- SnHfO₄ (space group P3̄m1, #164): HSEsol theoretical smallest direct gap 3.713 eV